Simulation summary

| Formula | Symmetry | Theory | Minimum direct energy gap less the fundamental gap with the dielectric-dependent hybrid DD-r²SCANH [eV] |
|---|---|---|---|
| orthorhombic Mg2NbN3 | No. 36 | DD-r²SCANH with spin-orbit coupling | 0.16 |
| chalcopyrite MgSiN2 | I-42d | DD-r²SCANH | 0.22 |
| Ag2SiS3 | Cmc21 | DD-r²SCANH with spin-orbit coupling | 0.41 |
| monoclinic AgIn2S3I | No. 8 | DD-r²SCANH with spin-orbit coupling | 0.00 |
| Ag2GeS3 | Cmc21 | DD-r²SCANH with spin-orbit coupling | 0.16 |